With HSE06, we obtain for a Hg-for-Ga substitution (Hg_Ga) in GaP (charge 0, spin 1/2, about Cs symmetry, nucleus: Ga with 4 P at 2.34 to 2.37 Å, 2.34 Å from the atom with the most spin, mean of 2 alike) (remark: probably depends on the cell's size; sensitive to the k-mesh; the isotropic part lacks core polarization) an A_iso(⁶⁹Ga) of -40.6 MHz and a dipolar hyperfine coupling T(⁶⁹Ga) (A∥ = A_iso + 2T) of 2.35 MHz. Calculations on the As–Ca complex (As_N–Ca_Ga) in GaN (charge +2, spin 1/2, about C1 symmetry, nucleus: Ga with 3 N at 1.90 to 1.94 Å and 1 As at 2.38 Å, 2.38 Å from the atom with the most spin) with PBEsol on HSE06 geometries (remark: the isotropic part lacks core polarization) yield an A_iso(⁶⁹Ga) of 13.2 MHz and a dipolar hyperfine coupling T(⁶⁹Ga) (A∥ = A_iso + 2T) of 14.8 MHz.